{"compound": "YHAt2", "space_group": "P63/mmc", "method": "r2SCAN+rVV10", "formation energy [eV/atom]": -1.18}
{"compound": "VPd₅Cu₂", "space_group": "I4/mmm", "method": "r²SCAN", "plasma frequency [eV]": 3.10, "rms Fermi velocity [×10⁵ m/s]": 2.87, "resistivity times mean free path [×10⁻¹⁶ Ω m²]": 16.1, "lowest plasma frequency [eV]": 2.85, "highest plasma frequency [eV]": 3.21, "resistivity times mean free path along best axis [×10⁻¹⁶ Ω m²]": 14.6}
{"compound": "BaMgVF6", "space_group": "P-31c", "method": "HSE", "calculated least direct gap [eV]": 3.40}
{"compound": "LiSrP", "space_group": "P6̄m2", "method": "r2SCAN shifted to the HSE06 gap", "refractive index at 589 nm (across c)": 3.04, "refractive index at 589 nm (along c)": 3.52}
{"compound": "Ba₄Pd₃NbO₁₂", "space_group": "R3̄m", "method": "r²SCAN", "plasma frequency [eV]": 0.78, "rms Fermi velocity [×10⁵ m/s]": 1.41, "resistivity times mean free path [×10⁻¹⁶ Ω m²]": 124, "lowest plasma frequency [eV]": 0.56, "highest plasma frequency [eV]": 0.87, "resistivity times mean free path along best axis [×10⁻¹⁶ Ω m²]": 106}
{"compound": "SrCe2PuAs4", "space_group": "P2/m", "method": "r2SCAN+rVV10", "states at the Fermi level per eV per atom of its element (As 4p)": 0.010}
{"compound": "Ce₂Ni₃ZnSi₄", "space_group": "P4̄m2", "method": "r²SCAN", "volume [Å³/atom]": 15.8}
{"compound": "Li₂SrBe₄O₆", "space_group": "P4/ncc", "method": "r2SCAN with spin–orbit coupling", "r2SCAN gap with the coupling [eV]": 6.15}